Simulation summary

| Compound | Space group | System | Theory | Result |
|---|---|---|---|---|
| Mg2Mn9ZnO16 | #5 | - | PBE+U | volume per atom 11.4 Å³ per atom |
| H4MgZnO4 | C2/m | -0.75% uniaxial strain along [010] | PBE+D3(BJ) | volume per atom 8.0 Å³ per atom |
| ordered Zr0.75Ti0.25Si | #6 | -3% [010] uniaxial strain | DFT (r2SCAN) | D(E) averaged from about 0.2 eV below to about 0.2 eV above EF 0.276 states/eV per atom; elastic strain energy 10.19 meV atom⁻¹; uniaxial stress (tension positive) -6.304 GPa |
| In3P2As | #8 | -1% equibiaxial strain in (001) | DFT-PBEsol | elastic strain energy 2.080 meV atom⁻¹; half-trace of the in-plane stress tensor (compression negative) -1.253 GPa |